Within an independent-particle absorption spectrum (r2SCAN, shifted to HSE06's gap), SnCaK$_{2}$O$_{4}$ (P2/m, #10) (gap: HSE06, wavelength: 589, thickness: 500) is found to have an Abbe number (ν$_{d}$) of 33.3. Within an independent-particle absorption spectrum (r2SCAN, shifted to HSE06's gap), HgSrO$_{2}$ (C2/c, #15) (gap: HSE06, wavelength: 589, thickness: 500) is found to have an Abbe number (ν$_{d}$) of 27.6. wurtzite MgS (P63mc) (gap: HSE06, wavelength: 589, thickness: 500) was studied in an independent-particle absorption spectrum (r2SCAN, shifted to HSE06's gap), where its Abbe number (ν$_{d}$) equals 25.0. Within an independent-particle absorption spectrum (r2SCAN, shifted to HSE06's gap), ThLa$_{2}$BaO$_{6}$ (P-3m1, #164) (gap: HSE06, wavelength: 589, thickness: 500) is found to have an Abbe number (ν$_{d}$) of 37.0. ordered Mg$_{0.5}$Cd$_{0.5}$I$_{2}$ (Cm, #8) (gap: HSE06, wavelength: 589, thickness: 500) was studied in an independent-particle absorption spectrum (r2SCAN+rVV10, shifted to HSE06's gap), where its Abbe number (ν$_{d}$) equals 18.0. Within an independent-particle absorption spectrum (r2SCAN+rVV10, shifted to HSE06's gap), NbCl$_{5}$ (P-1, #2) (gap: HSE06, wavelength: 589, thickness: 500) is found to have an Abbe number (ν$_{d}$) of 10.6. CuSrSF (P4/nmm, #129) (gap: HSE06, wavelength: 589, thickness: 500) was studied in an independent-particle absorption spectrum (r2SCAN+rVV10, shifted to HSE06's gap), where its Abbe number (ν$_{d}$) equals 15.4. FeScF6 (R-3) (gap: HSE06, wavelength: 589, thickness: 500) was studied in an independent-particle absorption spectrum (r2SCAN+U, shifted to HSE06's gap), where its Abbe number (ν$_{d}$) equals 48.1.